## boron nitride (space group #186), I2 stacking fault on (0001)
LDA on r2SCAN geometries results
−eΔφ across the fault, going toward the cation face (φ = electrostatic potential): -0.076 eV

## silicon carbide (space group #186), (0001) stacking fault (4,2), 4H polytype, Zhdanov numbers counted towards the Si face
LDA on r2SCAN geometries results
−eΔφ across the fault, going toward the cation face (φ = electrostatic potential): -0.125 eV

## AlN (space group P63mc), I1 stacking fault on (0001), under 2% compressive biaxial strain in the plane
PBEsol on r2SCAN geometries results
−eΔφ across the fault, going toward the cation face (φ = electrostatic potential): -0.220 eV